Simulation summary

Q: What does WC give for monoclinic Hf₂N₄TiZr (space group C2/m, no. 12) ([100] axis strained uniaxially by -1%)?
A: The average DOS within approximately ±0.2 eV of the Fermi level is 0.368 states/eV per atom.

Task: estimate the r2SCAN result for monoclinic Co₂Hf₄NiPt (space group Pm, no. 6).
Answer: average DOS within approximately ±0.2 eV of the Fermi level 0.671 states/eV per atom

Task: estimate the r2SCAN result for cubic La₃MgO (space group Pm-3m, no. 221) ([001] axis strained uniaxially by +1%).
Answer: average DOS within approximately ±0.2 eV of the Fermi level 0.725 states/eV per atom, elastic strain energy 0.643 meV/atom and axial stress under uniaxial loading (tensile positive) 0.812 GPa

Q: What does MS-B86bl give for AgZrP2 (space group P4/nmm)?
A: The average DOS within approximately ±0.2 eV of the Fermi level is 0.337 states/eV per atom.

Q: What does r²SCAN+D3(BJ)-ATM give for orthorhombic C₃Ge₂ (space group Imma, no. 74)?
A: The average DOS within approximately ±0.2 eV of the Fermi level is 0.251 states/eV per atom.

Q: What does OFR2 give for hexagonal InNiY (space group P-62m, no. 189) (ε_biax = +1% in the (10-10) plane)?
A: The average DOS within approximately ±0.2 eV of the Fermi level is 0.807 states/eV per atom.

Q: What does LDA give for hexagonal Hf₃PtSb₂Zr₃ (space group P-62m, no. 189)?
A: The average DOS within approximately ±0.2 eV of the Fermi level is 0.654 states/eV per atom.

Q: What does SCAN give for tetragonal Al₃PtRu₂ (space group P4/mmm, no. 123) (under an applied pressure of 5 GPa)?
A: The average DOS within approximately ±0.2 eV of the Fermi level is 0.433 states/eV per atom.

Task: estimate the rSCAN result for tetragonal InMg₅Ni (space group P4/mmm, no. 123).
Answer: average DOS within approximately ±0.2 eV of the Fermi level 0.377 states/eV per atom

Q: What does PBEsol give for Zr5Te4 (space group I4/m) (-1.6% biaxial strain in the (001) plane)?
A: The average DOS within approximately ±0.2 eV of the Fermi level is 0.572 states/eV per atom, the elastic strain energy is 5.373 meV/atom and the average of the two in-plane principal stresses (tension taken as positive) is -2.244 GPa.

Task: estimate the MS2 result for tetragonal Bi₂O₂Te (space group I4/mmm, no. 139) ([110] axis strained uniaxially by -0.5%).
Answer: average DOS within approximately ±0.2 eV of the Fermi level 0.059 states/eV per atom

Task: estimate the AM05 result for tetragonal GaRu₄Sc₂Sn (space group P4/mmm, no. 123).
Answer: average DOS within approximately ±0.2 eV of the Fermi level 1.132 states/eV per atom

Q: What does PBEsol give for NiPtAl2 (space group P4/mmm) (+1.5% shear strain between [100] and [001])?
A: The average DOS within approximately ±0.2 eV of the Fermi level is 0.415 states/eV per atom, the ⟨vF⟩ is 6.587 10⁵ m/s, the elastic strain energy is 1.002 meV/atom and the shear stress is 1.646 GPa.

Q: What does AM05 give for VRh (space group Pmma) (on the lattice of NbRh)?
A: The average DOS within approximately ±0.2 eV of the Fermi level is 1.406 states/eV per atom, the ⟨vF⟩ is 2.918 10⁵ m/s, the electron spin polarization in an energy window around EF is -2.36 % and the largest atomic spin magnetic moment is 0.724 μ_B.

Task: estimate the r²SCAN-L result for Ru6CoCu (space group Pm-3).
Answer: average DOS within approximately ±0.2 eV of the Fermi level 1.300 states/eV per atom, electron spin polarization in an energy window around EF 6.52 % and largest atomic spin magnetic moment 1.481 μ_B

Task: estimate the LDA (VWN) result for tetragonal Cu₂GeLuP (space group I4mm, no. 107).
Answer: average DOS within approximately ±0.2 eV of the Fermi level 0.446 states/eV per atom

Task: estimate the r2SCAN result for SrAgAl3Ga3 (space group P4mm) (-1.5% biaxial strain in the (100) plane).
Answer: average DOS within approximately ±0.2 eV of the Fermi level 0.228 states/eV per atom, elastic strain energy 3.712 meV/atom and average of the two in-plane principal stresses (tension taken as positive) -2.065 GPa

Q: What does r2SCAN give for tetragonal Au₅SiZn₄ (space group P4/mmm, no. 123)?
A: The average DOS within approximately ±0.2 eV of the Fermi level is 0.243 states/eV per atom.

Q: What does rMS-RPBEl give for tetragonal PPt₅Sc (space group P4/mmm, no. 123)?
A: The average DOS within approximately ±0.2 eV of the Fermi level is 0.195 states/eV per atom.

Q: What does PBEsol+SOC give for CaMg2AgSi (space group I4mm) (on the lattice of BaMg2AgSi)?
A: The average DOS within approximately ±0.2 eV of the Fermi level is 0.427 states/eV per atom.

Task: estimate the rMS-RPBEl result for tetragonal As₂NiSrW (space group I-4m2, no. 119).
Answer: average DOS within approximately ±0.2 eV of the Fermi level 0.741 states/eV per atom

Q: What does LDA give for cubic AlCr₄Mn (space group F-43m, no. 216) (in the unit cell of WCr₄Al)?
A: The average DOS within approximately ±0.2 eV of the Fermi level is 0.914 states/eV per atom, the electron spin polarization in an energy window around EF is 29.39 % and the largest atomic spin magnetic moment is 1.759 μ_B.

Q: What does HSE12 give for tetragonal Se₄Ti₅ (space group I4/m, no. 87) (under an applied pressure of 5 GPa)?
A: The average DOS within approximately ±0.2 eV of the Fermi level is 0.459 states/eV per atom.

Q: What does HSE06 give for cubic GaHfIr₂ (space group Fm-3m, no. 225) (in the unit cell of HfMnIr₂)?
A: The average DOS within approximately ±0.2 eV of the Fermi level is 0.819 states/eV per atom, the ⟨vF⟩ is 3.444 10⁵ m/s, the elastic constant C11 is -94.61 GPa, the elastic constant C12 is 375.8 GPa and the elastic constant C44 is 70.49 GPa.

Q: What does HSE06 give for Cr3Si-type Mo₃Si?
A: The average DOS within approximately ±0.2 eV of the Fermi level is 0.342 states/eV per atom.

Task: estimate the LDA result for hexagonal Ag₂O₄PbSn (space group P-6m2, no. 187) (in the unit cell of Na₂PbSnO₄).
Answer: average DOS within approximately ±0.2 eV of the Fermi level 0.127 states/eV per atom

Q: What does PBEsol give for ZnMn4Se2Te3 (space group I-4m2)?
A: The average DOS within approximately ±0.2 eV of the Fermi level is 0.391 states/eV per atom, the electron spin polarization in an energy window around EF is -42.67 % and the largest atomic spin magnetic moment is 4.257 μ_B.

Task: estimate the HISS result for orthorhombic AgAu₅Cu (space group Imm2, no. 44).
Answer: average DOS within approximately ±0.2 eV of the Fermi level 0.206 states/eV per atom

Q: What does PBEsol give for RuNi5 (space group Amm2) (+1.2% biaxial strain in the (010) plane)?
A: The average DOS within approximately ±0.2 eV of the Fermi level is 1.761 states/eV per atom, the electron spin polarization in an energy window around EF is -46.93 %, the largest atomic spin magnetic moment is 0.763 μ_B, the elastic strain energy is 3.730 meV/atom and the average of the two in-plane principal stresses (tension taken as positive) is 4.540 GPa.

Q: What does vdW-DF-cx give for PdNb2Se6 (space group C2/m) (+1.5% biaxial strain in the (100) plane)?
A: The average DOS within approximately ±0.2 eV of the Fermi level is 0.565 states/eV per atom.

Q: What does r²SCAN-L give for rhombohedral CuGePSe (space group R3m, no. 160) (ε_biax = -0.75% in the (10-10) plane)?
A: The average DOS within approximately ±0.2 eV of the Fermi level is 0.150 states/eV per atom.

Q: What does WC give for Au5In2Sn2 (space group P-3m1)?
A: The average DOS within approximately ±0.2 eV of the Fermi level is 0.347 states/eV per atom.